Simulation summary

| Compound | Symmetry | Case | Method | Closest tungsten–oxygen distance, charge state -1 [Å] | Displacement of W from the lattice site in charge state -1 [Å] |
|---|---|---|---|---|---|
| ZrSiO4 | I41/amd | W on Zr's site | HSE06 | 2.10 | 0.35 |